First-principles data

## the gas-phase reaction TiH(NEt2)3 → Ti(NEt2)2 + HNEt2
transition-state theory on ωB97M(2)//PBE0-D3(BJ) results
remark: not checked against measurements; the saddle lies below the separated products; the program warned about an electronic state; the products need a change of spin
log10 of the high-pressure-limit rate constant in s⁻¹ at 200 °C: -9.9
log10 of the high-pressure-limit rate constant in s⁻¹ at 300 °C: -5.8
log10 of the high-pressure-limit rate constant in s⁻¹ at 400 °C: -2.9

## the gas-phase reaction P(NEtMe)3 → P(NHMe)(NEtMe)2 + C2H4
transition-state theory on ωB97M(2)//PBE0-D3(BJ) results
remark: not checked against measurements
log10 of the high-pressure-limit rate constant in s⁻¹ at 200 °C: -17.5
log10 of the high-pressure-limit rate constant in s⁻¹ at 300 °C: -12.2
log10 of the high-pressure-limit rate constant in s⁻¹ at 400 °C: -8.4